Computed values

[DFT-r2SCAN] Co3Si (P63/mmc), Zn substituting for Si, 1 in 6: electron spin polarization in an energy window around E_F = -61.26 %, total magnetization of the cell = 25.37 μB, largest local spin magnetic moment μ_spin = 1.715 μB
[DFT-PBEsol] Co3GeY2 (R-3m), Co_Y^0, 24-site supercell: electron spin polarization in an energy window around E_F = -8.72 %, total magnetization of the cell = 1.524 μB, largest local spin magnetic moment μ_spin = 1.195 μB
[DFT-r2SCAN] CoIr2Sc3Sn3 (P-62m), Nb_Sc, 1 in every 9 substituted: electron spin polarization in an energy window around E_F = -18.06 %
[r²SCAN+rVV10] Cu5Ni(11-20) (P-3m1), film 3.8 angstroms in thickness: electron spin polarization in an energy window around E_F = -26.24 %, largest local spin magnetic moment μ_spin = 0.731 μB
[DFT-r2SCAN] Co7Ge6Hf4 (Im-3m), W_Hf, 1 in every 8 substituted (remark: doubtful): electron spin polarization in an energy window around E_F = -2.56 %, total magnetization of the cell = 3.588 μB, largest local spin magnetic moment μ_spin = 0.995 μB
[DFT-r2SCAN] CuNiSb2Sr2 (P-6m2), Co_Ni, 1 in every 4 substituted: electron spin polarization in an energy window around E_F = -19.70 %, total magnetization of the cell = 2.393 μB, largest local spin magnetic moment μ_spin = 1.947 μB
[DFT-r2SCAN] Fe6MgP4 (P-6m2), O_P (6-fold site), 1 in every 12 substituted (remark: doubtful): electron spin polarization in an energy window around E_F = -37.62 %
[r²SCAN+rVV10] C15 LaRh2 (Fd-3m), Fe_Rh, 1 in every 16 substituted: electron spin polarization in an energy window around E_F = -10.15 %, total magnetization of the cell = 3.304 μB, largest local spin magnetic moment μ_spin = 3.124 μB